Formula	Symmetry	System	Method	Remark	Result
CaY5Ru4	P4/mmm	(101) surface, 10.0 Å film	optB88-vdW	-	density of states within about 0.2 eV of the Fermi level 0.971 states/eV per atom
monoclinic Ba$_3$Zn$_4$Si$_4$	C2/m, No. 12	-	HSE12s	-	density of states within about 0.4 eV of the Fermi level 0.240 states/eV per atom
orthorhombic RuN$_2$	Pnnm, No. 58	-	HSE06	-	density of states within about 0.4 eV of the Fermi level 0.232 states/eV per atom
Sc3Te4	Cmmm	V substituting for Sc (site 1 of 2), 1 in 12	r²SCAN	-	lattice constant a 8.371 Å; lattice constant b 11.53 Å; lattice constant c 4.126 Å; mean distance from the doped site to its 6 nearest neighbours 2.874 Å; change in volume per atom -0.411 %
tetragonal Co$_4$PtNi$_4$	I4/mmm, No. 139	neutral vacancy on the Co sublattice, 27-atom cell, from the pure elements	r²SCAN	-	defect formation energy 1.62 eV
monoclinic SrAuSbSe$_3$	P2$_1$/m, No. 11	-	PET-OMAD-S (machine-learned potential)	-	energy of formation -0.76 eV per atom
orthorhombic Sc$_5$Ga$_2$Te	Fmmm, No. 69	-	AM05	-	density of states within about 0.4 eV of the Fermi level 1.230 states/eV per atom
tetragonal MgLa$_2$Cu$_3$Zn$_4$	P$\bar{4}$m2, No. 115	neutral vacancy on the Cu sublattice (5-fold site), 30-atom cell	OFR2	doubtful: the cells may differ in a second way, such as a distortion that only some of them made, so their differences needn't come from the stated change	density of states within about 0.4 eV of the Fermi level 0.688 states/eV per atom
orthorhombic InGa$_4$As$_4$Sb(100) surface	Imm2, No. 44	6.2 Å film	r²SCAN	-	electron affinity 4.68 eV
orthorhombic TiSi$_4$C$_5$	Imm2, No. 44	neutral Si on the Ti site, 50-atom cell, from the pure elements	SevenNet-l3i5+D3(BJ) (machine-learned potential)	-	defect formation energy -0.39 eV
Ag2BiO3	Pnn2	Br substituting for O (site 1 of 3), 1 in 12	r²SCAN	-	substitution energy 0.31 eV
hexagonal Ag$_3$CuIn$_3$	P6$_3$/mmc, No. 194	-	HSEsol	doubtful	density of states within about 0.4 eV of the Fermi level 0.282 states/eV per atom
monoclinic InAl$_2$BP$_4$	Pm, No. 6	Sn dopant on a P site (site 4 of 4), 1 in 16	PBEsol	-	substitution energy 0.71 eV
trigonal NaPdO$_6$I(11$\bar{2}$0) surface	P312, No. 149	5.1 Å film	PBEsol	-	electron affinity 6.89 eV
orthorhombic VPd$_2$(100) surface	Immm, No. 71	6.7 Å film	PBEsol	-	net moment 0.32 μB per atom
tetragonal Ca$_6$RuO$_8$	I4/mmm, No. 139	-	LDA	doubtful: the average over energy may be far from the value at the Fermi level itself, and can even change the other way	density of states within about 0.4 eV of the Fermi level 0.279 states/eV per atom; spin polarisation near the Fermi level -84.37 %